Simulation summary

orthorhombic Mg₃Zn₃Al₈ [Immm, #71]; r2SCAN meta-GGA; reflectance (450 nm) 83 %; reflectance (550 nm) 82 %; reflectance (633 nm) 80 %; reflectance (650 nm) 79 %
BiMgPuO6 [P-31c]; r2SCAN meta-GGA; net magnetic moment 0.00 μB per atom
rhombohedral Ra₂AsBr [R3̄m, #166]; r2SCAN+rVV10; electron density of states mass 1.1 m_e; effective density of conduction states at 300 K 3e+19 per cm³; distance to the next conduction band 1.57 eV; hole mass 5.5 m_e; hole density of states mass 11 m_e; effective density of valence states at 300 K 9.4e+20 per cm³
orthorhombic LaCu₂Ga₅ [Immm, #71]; r2SCAN meta-GGA; nearest neighbours (Cu–Ga) 2.38 Å; nearest neighbours (La–Cu) 3.25 Å
triclinic C₃₀H₃₀Dy₂N₂O₁₆ [P1̄, #2]; HSE06 hybrid DFT (remark: 4f levels left out); computed band gap 4.41 eV
B2 ZrPd [Pm-3m]; r2SCAN meta-GGA; nearest neighbours (Zr–Pd) 2.89 Å
hexagonal Y₆AlTe₂ [P6̄2m, #189]; r2SCAN+rVV10; mean Bader charge (Y) 1.08 e; mean Bader charge (Al) -2.69 e; mean Bader charge (Te) -1.89 e
monoclinic LiTiVSe₄ [Cm, #8]; r2SCAN meta-GGA; mean Bader basin volume (Li) 3.8 Å³; mean Bader basin volume (Ti) 9.6 Å³; mean Bader basin volume (V) 10.5 Å³; mean Bader basin volume (Se) 30.6 Å³